La2Pd3AgGe4 (No. 21), Si_{Ge} (site 1 of 3), on 1 of 12 sublattice sites by HSE06 => density of states N(E) averaged over approximately E_F ± 0.4 eV 0.378 states/eV per atom
Cs2ZnCl5 (No. 123) by PBEsol => density of states N(E) averaged over approximately E_F ± 0.4 eV 1.068 states/eV per atom